Computed values

* Te2MoO9 (P-3m1), at 6 GPa: GGA-PBEsol a-axis length 5.299 angstrom, c-axis lattice parameter 6.490 angstrom, crystallographic density D_x 5.209 g/cm³, avg. NN distance r_NN 1.870 angstrom, shortest O–neighbor distance in the first coordination shell 1.867 angstrom, largest O–ligand distance in the first coordination shell 1.880 angstrom
* AlBN2 (Pmm2), at 4.5 GPa: r2SCAN+rVV10 a-axis length 2.734 angstrom, lattice parameter b 5.783 angstrom, c-axis lattice parameter 4.981 angstrom, crystallographic density D_x 2.775 g/cm³, avg. NN distance r_NN 1.527 angstrom, shortest N–neighbor distance in the first coordination shell 1.403 angstrom
* rock-salt zirconium(III) nitride (Fm-3m): GGA-PBEsol a-axis length 4.544 angstrom, crystallographic density D_x 7.449 g/cm³, avg. NN distance r_NN 2.272 angstrom, shortest N–neighbor distance in the first coordination shell 2.272 angstrom, largest N–ligand distance in the first coordination shell 2.272 angstrom; vs experiment: a = 4.577 Å (fcc), density = 7.37 g/cm³
* ScBi2TiO6 (R3), -3% biaxial strain in the (0001) plane: GGA-PBE a-axis length 5.632 angstrom, c-axis lattice parameter 14.40 angstrom, crystallographic density D_x 7.642 g/cm³, avg. NN distance r_NN 2.081 angstrom, shortest Bi–neighbor distance in the first coordination shell 2.386 angstrom, largest Bi–ligand distance in the first coordination shell 2.538 angstrom
* FeNi7 (Cmmm): GGA-PBEsol a-axis length 4.914 angstrom, lattice parameter b 6.938 angstrom, c-axis lattice parameter 4.915 angstrom, crystallographic density D_x 9.249 g/cm³, avg. NN distance r_NN 2.453 angstrom, shortest Fe–neighbor distance in the first coordination shell 2.457 angstrom
* HfNiSi4 (Amm2), at 4 GPa: GGA-PBE a-axis length 3.645 angstrom, lattice parameter b 3.590 angstrom, c-axis lattice parameter 12.96 angstrom, crystallographic density D_x 6.845 g/cm³, avg. NN distance r_NN 2.482 angstrom
* Er4PrCo6Sn11 (Cmmm): GGA-PBE a-axis length 14.38 angstrom, lattice parameter b 15.09 angstrom, c-axis lattice parameter 4.240 angstrom
* W2SnMoSe4Te4 (Cm), +2% biaxial strain in the (100) plane: rev-vdW-DF2 a-axis length 28.00 angstrom, lattice parameter b 3.550 angstrom, c-axis lattice parameter 6.200 angstrom, crystallographic density D_x 7.688 g/cm³, avg. NN distance r_NN 2.664 angstrom, shortest Mo–neighbor distance in the first coordination shell 2.591 angstrom
* Ruddlesden-Popper distrontium stannate (I4/mmm), -0.5% biaxial strain in the (001) plane: GGA-PBEsol a-axis length 4.043 angstrom, c-axis lattice parameter 12.60 angstrom, crystallographic density D_x 5.773 g/cm³, avg. NN distance r_NN 2.139 angstrom, shortest Sr–neighbor distance in the first coordination shell 2.385 angstrom, largest Sr–ligand distance in the first coordination shell 2.385 angstrom; vs experiment: unstrained Sr2SnO4 (K2MgF4 type, I4/mmm): a = 4.037, c = 12.53 Å
* Hf2TiSiO8 (I-4m2), +2.4% uniaxial strain along [110]: GGA-PBEsol a-axis length 6.680 angstrom, c-axis lattice parameter 6.125 angstrom, crystallographic density D_x 6.820 g/cm³, avg. NN distance r_NN 1.779 angstrom, largest Hf–ligand distance in the first coordination shell 2.325 angstrom, strain averaged over the two transverse directions -0.877 %
* K2GaBO4 (F-43m), at 7.5 GPa: r²SCAN a-axis length 7.412 angstrom, crystallographic density D_x 3.634 g/cm³, avg. NN distance r_NN 1.893 angstrom, shortest O–neighbor distance in the first coordination shell 1.446 angstrom, largest O–ligand distance in the first coordination shell 1.446 angstrom, relative volume change -5.294 %
* spinel CdCr2S4 (Fd-3m), no spin: GGA-PBE a-axis length 10.09 angstrom, crystallographic density D_x 4.464 g/cm³, avg. NN distance r_NN 2.382 angstrom; vs experiment: CdCr2S4 (spinel, Fd-3m): density = 4.23 g/cm³ (experimental density); CdCr2S4 (spinel, Fd-3m): a = 10.21 Å
* WMoIrO9 (P4mm), at 6 GPa: GGA-PBEsol a-axis length 3.740 angstrom, c-axis lattice parameter 11.22 angstrom, crystallographic density D_x 6.518 g/cm³, avg. NN distance r_NN 1.868 angstrom, shortest O–neighbor distance in the first coordination shell 1.861 angstrom, largest O–ligand distance in the first coordination shell 1.880 angstrom
* cubic perovskite potassium trifluoromanganate (Pm-3m): GGA-PBEsol a-axis length 4.160 angstrom, crystallographic density D_x 3.483 g/cm³, avg. NN distance r_NN 2.253 angstrom; vs experiment: a = 4.19 Å (perovskite, cubic or pseudocubic perovskite cell), density = 3.409 g/cm³ (perovskite, single crystal, 298 K, X-ray density)
* Zr4Co7Ge6 (Im-3m), +2.4% biaxial strain in the (111) plane: GGA-PBE a-axis length 7.974 angstrom, crystallographic density D_x 7.954 g/cm³, avg. NN distance r_NN 2.525 angstrom, shortest Co–neighbor distance in the first coordination shell 2.430 angstrom, largest Co–ligand distance in the first coordination shell 2.552 angstrom, strain component in the direction normal to (111) -1.316 %
* CaMgCo2Al8 (Cmmm), -1% biaxial strain in the (001) plane: GGA-PBE a-axis length 7.864 angstrom, lattice parameter b 14.06 angstrom, c-axis lattice parameter 3.829 angstrom, crystallographic density D_x 3.122 g/cm³, avg. NN distance r_NN 2.514 angstrom, shortest Co–neighbor distance in the first coordination shell 2.255 angstrom
* Rb2NaVO4 (P21/m): PBE+U a-axis length 6.100 angstrom, lattice parameter b 6.140 angstrom, c-axis lattice parameter 8.033 angstrom, β (conventional cell) 93.10 °
* Sn3Sb2Te6 (C2/m): GGA-PBEsol a-axis length 13.72 angstrom, lattice parameter b 6.172 angstrom, c-axis lattice parameter 8.628 angstrom, crystallographic density D_x 6.513 g/cm³, avg. NN distance r_NN 3.042 angstrom, β (conventional cell) 107.6 °
* GaS (P-6m2), +1.5% biaxial strain in the (0001) plane: PBE+D3(BJ) a-axis length 3.642 angstrom, c-axis lattice parameter 15.20 angstrom, crystallographic density D_x 3.872 g/cm³, avg. NN distance r_NN 2.356 angstrom, shortest Ga–neighbor distance in the first coordination shell 2.356 angstrom, largest Ga–ligand distance in the first coordination shell 2.449 angstrom; vs experiment: unstrained GaS (hexagonal (lamellar), P63/mmc): density = 3.86 g/cm³
* BeMg3Hg3S7 (R3m): DFT-LDA a-axis length 3.946 angstrom, c-axis lattice parameter 68.52 angstrom, crystallographic density D_x 4.897 g/cm³, avg. NN distance r_NN 2.374 angstrom
* AlGaP2 (P3m1), +1% biaxial strain in the (0001) plane: GGA-PBE a-axis length 3.920 angstrom, c-axis lattice parameter 6.360 angstrom, crystallographic density D_x 3.112 g/cm³, avg. NN distance r_NN 2.393 angstrom, shortest Al–neighbor distance in the first coordination shell 2.392 angstrom, largest Al–ligand distance in the first coordination shell 2.392 angstrom
* GaAlB2N4 (Amm2), +2% uniaxial strain along [100]: GGA-PBEsol a-axis length 2.861 angstrom, lattice parameter b 5.606 angstrom, c-axis lattice parameter 8.295 angstrom, crystallographic density D_x 4.353 g/cm³, avg. NN distance r_NN 1.697 angstrom, shortest Ga–neighbor distance in the first coordination shell 1.885 angstrom
* Zr6NiTe2 (P-62m), +1.2% biaxial strain in the (0001) plane: GGA-PBEsol a-axis length 7.737 angstrom, c-axis lattice parameter 3.626 angstrom, crystallographic density D_x 7.609 g/cm³, avg. NN distance r_NN 2.801 angstrom, shortest Zr–neighbor distance in the first coordination shell 2.594 angstrom, largest Zr–ligand distance in the first coordination shell 3.284 angstrom
* Pt4Ni2Ge2Si (Amm2), -3% biaxial strain in the (001) plane: GGA-PBEsol a-axis length 3.404 angstrom, lattice parameter b 10.76 angstrom, c-axis lattice parameter 6.686 angstrom, crystallographic density D_x 14.52 g/cm³, avg. NN distance r_NN 2.381 angstrom, shortest Si–neighbor distance in the first coordination shell 2.387 angstrom
* AlB7N8 (Pmm2): PBE+D3(BJ) a-axis length 2.576 angstrom, lattice parameter b 13.31 angstrom, c-axis lattice parameter 4.530 angstrom, crystallographic density D_x 2.296 g/cm³, avg. NN distance r_NN 1.477 angstrom
* Hf2SSe3 (P-3m1), P-3m1 order with 25% unlike pairs: PBE+D3(BJ) a-axis length 3.688 angstrom, c-axis lattice parameter 23.96 angstrom, crystallographic density D_x 7.366 g/cm³, avg. NN distance r_NN 2.626 angstrom
* GaAl (R-3m): GGA-PBE a-axis length 2.973 angstrom, crystallographic density D_x 4.559 g/cm³, avg. NN distance r_NN 2.871 angstrom, shortest Ga–neighbor distance in the first coordination shell 2.871 angstrom, largest Ga–ligand distance in the first coordination shell 2.973 angstrom
* InBNSb (R3m), -0.75% uniaxial strain along [11-20]: GGA-PBEsol a-axis length 3.617 angstrom, c-axis lattice parameter 18.11 angstrom, crystallographic density D_x 6.377 g/cm³, avg. NN distance r_NN 1.883 angstrom, shortest N–neighbor distance in the first coordination shell 1.515 angstrom, largest N–ligand distance in the first coordination shell 1.515 angstrom
* Li2TaNbO6 (R-3), +1% biaxial strain in the (0001) plane: GGA-PBE a-axis length 5.261 angstrom, c-axis lattice parameter 13.76 angstrom, crystallographic density D_x 5.799 g/cm³, avg. NN distance r_NN 2.007 angstrom, shortest Ta–neighbor distance in the first coordination shell 2.002 angstrom, largest Ta–ligand distance in the first coordination shell 2.002 angstrom
* Fe4Co3Pt (Cmmm): GGA-PBE a-axis length 5.847 angstrom, lattice parameter b 11.61 angstrom, c-axis lattice parameter 2.867 angstrom, crystallographic density D_x 10.16 g/cm³, avg. NN distance r_NN 2.475 angstrom, shortest Co–neighbor distance in the first coordination shell 2.448 angstrom
* MnZn4S5 (P3m1), -0.8% biaxial strain in the (11-20) plane: GGA-PBE a-axis length 3.854 angstrom, c-axis lattice parameter 31.52 angstrom, crystallographic density D_x 3.876 g/cm³, avg. NN distance r_NN 2.357 angstrom, shortest Mn–neighbor distance in the first coordination shell 2.397 angstrom, largest Mn–ligand distance in the first coordination shell 2.400 angstrom
* calcite-type zinc(II) carbonate, at 5 GPa: GGA-PBEsol a-axis length 4.631 angstrom, c-axis lattice parameter 14.56 angstrom, crystallographic density D_x 4.620 g/cm³, avg. NN distance r_NN 1.447 angstrom; vs experiment: ZnCO3 (smithsonite, R-3c) at ambient pressure: a = 4.653, c = 15.026 Å; ZnCO3 (smithsonite, calcite type, R-3c) at ambient pressure: density = 4.43 g/cm³ (specific gravity)